Calculations on ZnCdGe2P2As2 in C2 with DFT-HSE06 yield a min. Zn–1NN distance of 2.423 Å and a maximum distance from Zn to its first-shell neighbors of 2.479 Å. Calculations on CdZnSr$_4$O$_6$ in C2/m with DFT-HSE06 yield a min. Zn–1NN distance of 1.905 Å and a maximum distance from Zn to its first-shell neighbors of 2.149 Å. Calculations on Zn$_5$Au in P2$_1$/m with DFT-r2SCAN yield a min. Zn–1NN distance of 2.590 Å and a maximum distance from Zn to its first-shell neighbors of 3.019 Å. Calculations on monoclinic WZnO$_4$ with DFT-HSE06 yield a min. Zn–1NN distance of 2.049 Å and a maximum distance from Zn to its first-shell neighbors of 2.239 Å.